DFT results

gallium lutetium oxide GaLuO3 (space group R3m) / SCAN / calculated minimum vertical band gap: 1.733 eV
beryllium iron germanide Be4FeGe (space group F-43m) / LDA / E_form: -0.14 eV atom⁻¹
Zn-Ni-Mn-Ga compound Zn4NiMnGa2 (space group P4/mmm) / SevenNet-l3i5 (machine-learned potential) (remark: not the ground state) / E_form: -0.04 eV atom⁻¹
Ru-Co-Al compound RuCo5Al4 (space group P4/mmm), under 5 GPa pressure / PBEsol / total magnetic moment per atom: 0.18 μ_B/atom
Ga6Al2Se5S3 (space group P3m1), +1.5% biaxial strain in the (0001) plane / vdW-DF-C09 / calculated minimum vertical band gap: 1.156 eV
calcium aluminum niobium oxide Ca2AlNbO6 (space group Fm-3m) / PBEsol / compression modulus: 186 GPa
EuI3O9 (space group P21/c) / r2SCAN / total magnetic moment per atom: 0.46 μ_B/atom
MnLaNP (space group P4/nmm), (001)-plane biaxial strain: +3% / r2SCAN / total magnetic moment per atom: 0.46 μ_B/atom
W3ZrS7Te (space group P3m1), +1.6% biaxial strain in the (0001) plane / HSE06+D3(BJ) / calculated E_gap: 0.00 eV
Y5BSe4 (space group I4/m) / r2SCAN+D3(BJ)-ATM / electronic DOS in a window of about ±0.2 eV centered on the Fermi energy: 0.317 states/eV per atom
Cr-Ni-Au compound CrNi4Au3 (space group I4/mmm) / PBEsol / crystallographic density D_x: 13.91 g/cm3 / mean nearest-neighbour (NN) spacing: 2.589 Å / lattice parameter along the a axis: 3.842 Å / cell length c: 14.20 Å / mean Ni-site bond distance (CN = 12): 2.650 Å
Ag2MgGeSe4 (space group I-42m) / PBEsol+D3 (remark: doubtful: it includes the strain energy of another functional's geometry) / E_form: -0.36 eV atom⁻¹